* In1 Rh5 V4 in P4/mmm: r2SCAN nearest neighbours (V–Rh) 2.58 Å, nearest neighbours (In–In) 2.81 Å
* As4 La1 Mn6 in P6̄m2: r2SCAN nearest neighbours (Mn–As) 2.55 Å, nearest neighbours (La–As) 3.07 Å
* Fe5P6TeO24 in P1: r2SCAN+U nearest neighbours (P–O) 1.50 Å, nearest neighbours (Fe–O) 1.93 Å, nearest neighbours (Te–O) 2.05 Å
* Pd7 Sb2 Sc1 in I4/mmm: r2SCAN nearest neighbours (Pd–Sb) 2.66 Å, nearest neighbours (Pd–Pd) 2.81 Å, nearest neighbours (Sc–Pd) 2.81 Å
* LaFeO3 in P4mm: r2SCAN+U nearest neighbours (Fe–O) 1.94 Å, nearest neighbours (La–O) 2.63 Å
* Ca1 Cl6 Cu2 Li1 in P1̄: r2SCAN+U nearest neighbours (Cu–Cl) 2.23 Å, nearest neighbours (Li–Cl) 2.49 Å, nearest neighbours (Ca–Cl) 2.67 Å
* Mn3 Rh4 Sb1 in I4/mmm: r2SCAN nearest neighbours (Mn–Rh) 2.65 Å, nearest neighbours (Rh–Sb) 2.68 Å
* La1 Pt1 Zn1 in P6̄2m: r2SCAN nearest neighbours (Pt–Zn) 2.66 Å, nearest neighbours (La–Pt) 3.03 Å